Within DFT-r2SCAN, a (001) slab of TiIn (about 10 Å thick ({10-10} on the underlying hexagonal axes), with Au for the outermost In) is found to have a density of states within about 0.2 eV of the Fermi level of 0.887 states/eV per atom, a spin polarisation near the Fermi level of 28.20 % and a largest spin moment on one atom of 1.472 μB.